DFT results

Calculations on ZrTi2Si3O12 (P1) with DFT-PBEsol (remark: doubtful: it includes the strain energy of another functional's geometry) yield a ΔH_mix relative to TiSiO4 (P2) and ZrSiO4 (P2) of -2.049 meV atom⁻¹.